r²SCAN run on monoclinic As2La6P3Sb [C2/m] finished: mean bond length at the P site for 6-fold coordination = 3.056 angstrom
r²SCAN run on monoclinic As4PSbSc8Se2 [C2/m] finished: mean bond length at the P site for 6-fold coordination = 2.725 angstrom, mean bond length at the Sb site for 6-fold coordination = 2.831 angstrom